Task: estimate the HISS result for a (110)-oriented surface of orthorhombic BaScAuS3 (Cmcm, no. 63) (7.6 Å slab).
Answer: electron affinity 2.84 eV